First-principles data

When RbCl$_2$F (space group P4/mmm) (+0.5% uniaxial strain parallel to [100]) is calculated with GGA-PBEsol, the strain energy per atom is 0.049 meV atom⁻¹ and the applied uniaxial stress (σ > 0 for tension) is 0.118 GPa.

We ran r²SCAN on orthorhombic CsPbBr3 (space group Pnma) (+1.6% uniaxial strain along [010], other dimensions held) and found that its strain energy per atom is 0.842 meV atom⁻¹ and its applied uniaxial stress (σ > 0 for tension) is 0.434 GPa.

When D022 niobium trialuminide (space group I4/mmm) ((110) plane strained biaxially by -1.6%) is calculated with MACE-MPA-0 (machine-learned potential), the strain energy per atom is 10.85 meV atom⁻¹ and the mean in-plane stress σ$_∥$ (positive = tensile) is -7.313 GPa.

When SnMg$_4$Se$_2$Te$_3$ (space group R3m) ((0001) plane strained biaxially by +2%) is calculated with r²SCAN, the strain energy per atom is 6.175 meV atom⁻¹ and the mean in-plane stress σ$_∥$ (positive = tensile) is 1.910 GPa.

When ZnMgGeS$_4$ (space group I$\bar{4}$) (+1.2% uniaxial strain parallel to [110]) is calculated with PET-OMat-S+D3(BJ) (machine-learned potential), the strain energy per atom is 0.592 meV atom⁻¹ and the applied uniaxial stress (σ > 0 for tension) is 0.751 GPa.

We ran GGA-PBEsol on SnSTe (space group I2$_1$2$_1$2$_1$) (-1% uniaxial strain parallel to [100]) and found that its strain energy per atom is 0.188 meV atom⁻¹ and its applied uniaxial stress (σ > 0 for tension) is -0.184 GPa.

We ran WC on gold aluminum sulfide (AuAlS$_2$) (space group P2/c) (+2.25% uniaxial strain parallel to [001]) and found that its strain energy per atom is 3.102 meV atom⁻¹ and its applied uniaxial stress (σ > 0 for tension) is 2.424 GPa.

When Sn4Se3Te (space group R-3m) (+1.5% biaxial strain in the (0001) plane) is calculated with PET-OMat-S (machine-learned potential), the strain energy per atom is 2.222 meV atom⁻¹ and the mean in-plane stress σ$_∥$ (positive = tensile) is 0.792 GPa.

When WO$_3$ (tungsten trioxide) (space group P$\bar{4}$2$_1$m) ((001) plane strained biaxially by -0.75%) is calculated with GGA-PBEsol (remark: doubtful: the cell's symmetry or starting geometry may have kept it from a lower structure), the strain energy per atom is 4.696 meV atom⁻¹ and the mean in-plane stress σ$_∥$ (positive = tensile) is 0.157 GPa.

We ran LDA on Mg$_4$RbP$_2$As (space group P4/mmm) (+1.2% uniaxial strain parallel to [100]) and found that its strain energy per atom is 0.908 meV atom⁻¹ and its applied uniaxial stress (σ > 0 for tension) is 1.043 GPa.

We ran r²SCAN on InAl3As2Sb2 (space group R3m) (+3% biaxial strain in the (0001) plane, other dimensions held) and found that its strain energy per atom is 21.13 meV atom⁻¹ and its mean in-plane stress σ$_∥$ (positive = tensile) is 3.833 GPa.

We ran r²SCAN on indium antimonide-I ((001)-plane biaxial strain: +3%, cell clamped out of plane) and found that its strain energy per atom is 17.33 meV atom⁻¹ and its mean in-plane stress σ$_∥$ (positive = tensile) is 2.485 GPa.

We ran EAM (force field) on L12 titanium trialuminide (space group Pm$\bar{3}$m) (sheared by +1.5% between the [110] and [001] axes) and found that its strain energy per atom is 0.847 meV atom⁻¹ and its τ is 1.089 GPa.

We ran r2SCAN+rVV10 on Zn$_5$Hg$_3$S$_5$Se$_3$ (space group P3m1) ((0001) plane strained biaxially by -2.4%) and found that its strain energy per atom is 9.169 meV atom⁻¹ and its mean in-plane stress σ$_∥$ (positive = tensile) is -2.736 GPa.

When ZnBeSe2 (space group I-42d) (+3% shear strain between [110] and [001]) is calculated with PBEsol+D3, the strain energy per atom is 2.811 meV atom⁻¹ and the τ is 1.584 GPa.

When MoW$_3$S$_5$Se$_3$ (space group P3m1) (-0.8% uniaxial strain parallel to [11$\bar{2}$0]) is calculated with GFN1-xTB (tight binding) (remark: doubtful: it relaxed to a cell whose proportions differ from the given one's by over 8%), the strain energy per atom is 0.639 meV atom⁻¹ and the applied uniaxial stress (σ > 0 for tension) is -1.453 GPa.